one Cl2 molecule on a substrate-free single-layer h-BN nanosheet with a triangular N-centered tetravacancy lined by 6 O atoms in place of the original rim atoms, activated complex for permeation by r2SCAN+rVV10 → guest harmonic frequency ω (highest mode, sheet held rigid) 560 cm⁻¹, frozen-sheet ν̃_harm of the 2nd highest guest mode 275 cm⁻¹, 3rd largest harmonic wavenumber from the guest-only partial Hessian (sheet fixed) 251 cm⁻¹